When KSrInCl6 [P-31c] is calculated with r2SCAN+rVV10, the EFG V_zz (Cl) is 10.7 ×10²¹ V/m², the η of the EFG at Cl is 0.37, the magnitude of the Cl quadrupole coupling constant is 21.1 MHz and the highest NQR transition frequency for Cl is 10.8 MHz.
We ran DFT (r2SCAN) on GdFe2B2 [I4/mmm] and found that its EFG V_zz (B) is 0.84 ×10²¹ V/m², its η of the EFG at B is 0.00, its magnitude of the B quadrupole coupling constant is 0.821 MHz and its highest NQR transition frequency for B is 0.410 MHz.